First-principles data

Crystal; Symmetry; Case; Method; Remark; Result
(100) IrPdGe surface; #129; 5.8 Å film; r²SCAN; -; DOS near E_F (about ±0.2 eV) 0.638 states/eV per atom
BaZrPd2Sb2; P-3m1; (11-20) surface, 4.6 Å film; r²SCAN; -; theoretical minimum direct energy gap 0.621 eV
Y3In3ZrTe8; #166; neutral point defect Zr_In, 30-atom cell, from the pure elements; MS0; doubtful: it includes the strain energy of another functional's geometry; ΔE_f 0.74 eV
AuCu2GaTe4; #121; point defect Zn_Ga, 1 in 4; r²SCAN; -; substitutional energy 0.37 eV